Ba$_{3}$In$_{2}$MoO$_{9}$ (barium indium molybdenum oxide) in P$\bar{3}$m1; r²SCAN (remark: has imaginary modes); most imaginary phonon frequency -62 cm-1; highest phonon frequency 790 cm-1
C$_{6}$H$_{3}$F$_{3}$ in C2/c; r2SCAN+rVV10 (remark: has imaginary modes); most imaginary phonon frequency -30 cm-1; highest phonon frequency 3224 cm-1
La$_{2}$NiO$_{4}$ (lanthanum nickel oxide) in Cmce; r2SCAN+U (remark: has imaginary modes); most imaginary phonon frequency -40 cm-1; highest phonon frequency 691 cm-1
TiSc$_{4}$O$_{4}$Se$_{4}$ in C2/m; r²SCAN (remark: has imaginary modes); most imaginary phonon frequency -190 cm-1
BaLaFeO$_{4}$ (barium lanthanum iron oxide) in I4mm; r2SCAN+U (remark: has imaginary modes); most imaginary phonon frequency -72 cm-1; highest phonon frequency 690 cm-1; highest longitudinal phonon frequency at gamma 628 cm-1
perovskite FeTiO3 in Pnma; r2SCAN+U (remark: has imaginary modes); most imaginary phonon frequency -127 cm-1; highest phonon frequency 758 cm-1
TiNbO$_{4}$ (titanium niobium oxide) in I4$_{1}$md; r2SCAN+U (remark: has imaginary modes); most imaginary phonon frequency -18 cm-1; highest phonon frequency 820 cm-1
FeCo2Sn3 in Pmma; r²SCAN (remark: has imaginary modes); most imaginary phonon frequency -81 cm-1; highest phonon frequency 272 cm-1
BaSc$_{2}$Se$_{4}$O$_{12}$ in P$\bar{1}$; r²SCAN (remark: has imaginary modes); most imaginary phonon frequency -16 cm-1; highest phonon frequency 894 cm-1
CaPd$_{3}$Ti$_{4}$O$_{12}$ (calcium palladium titanium oxide) in Im$\bar{3}$; r²SCAN (remark: has imaginary modes); most imaginary phonon frequency -95 cm-1; highest phonon frequency 726 cm-1
Nd(HF)(BF4)2F in P21/m; r²SCAN (remark: has imaginary modes); most imaginary phonon frequency -22 cm-1; highest phonon frequency 3338 cm-1; highest longitudinal phonon frequency at gamma 3338 cm-1
SbPF6 in Pm; r2SCAN+rVV10 (remark: has imaginary modes); most imaginary phonon frequency -36 cm-1; highest phonon frequency 865 cm-1; highest longitudinal phonon frequency at gamma 847 cm-1
K2InMoF6 in Pmmn; r2SCAN+U+rVV10 (remark: has imaginary modes); most imaginary phonon frequency -68 cm-1; highest phonon frequency 543 cm-1; highest longitudinal phonon frequency at gamma 543 cm-1
ZrCo$_{3}$B$_{2}$ (zirconium cobalt boride) in P6/mmm; r²SCAN (remark: has imaginary modes); most imaginary phonon frequency -90 cm-1; highest phonon frequency 735 cm-1
pyrochlore Hg$_{2}$Cu$_{2}$SF$_{6}$; r²SCAN (remark: has imaginary modes); most imaginary phonon frequency -592 cm-1
Sc$_{6}$CrO$_{12}$ (scandium chromium oxide) in R$\bar{3}$; r²SCAN (remark: has imaginary modes); most imaginary phonon frequency -144 cm-1; highest phonon frequency 739 cm-1
double perovskite LiSr2ReO6 in Fm-3m; r²SCAN (remark: has imaginary modes); most imaginary phonon frequency -112 cm-1; highest phonon frequency 852 cm-1
SnNb$_{3}$P$_{6}$O$_{24}$ in R3; r²SCAN (remark: has imaginary modes); most imaginary phonon frequency -50 cm-1
Sr3W2O9 in R-3c; r²SCAN (remark: has imaginary modes); most imaginary phonon frequency -106 cm-1; highest phonon frequency 881 cm-1
BaNiF$_{6}$ (barium nickel fluoride) in R$\bar{3}$m; r2SCAN+U (remark: has imaginary modes); most imaginary phonon frequency -44 cm-1; highest phonon frequency 689 cm-1; highest longitudinal phonon frequency at gamma 687 cm-1
MnTiF$_{6}$ (manganese titanium fluoride) in Fm$\bar{3}$m; r2SCAN+U (remark: has imaginary modes); most imaginary phonon frequency -34 cm-1; highest phonon frequency 706 cm-1; highest longitudinal phonon frequency at gamma 703 cm-1
Ti$_{3}$P$_{2}$S$_{8}$ in P$\bar{3}$m1; r2SCAN+rVV10 (remark: has imaginary modes); most imaginary phonon frequency -27 cm-1; highest phonon frequency 460 cm-1
Ba2Nd2Cu2Ti2O11 in P4/mmm; r²SCAN (remark: has imaginary modes); most imaginary phonon frequency -151 cm-1; highest phonon frequency 827 cm-1
KSrVO$_{4}$ (potassium strontium vanadium oxide) in Pnma; r²SCAN (remark: has imaginary modes); most imaginary phonon frequency -66 cm-1; highest phonon frequency 932 cm-1; highest longitudinal phonon frequency at gamma 932 cm-1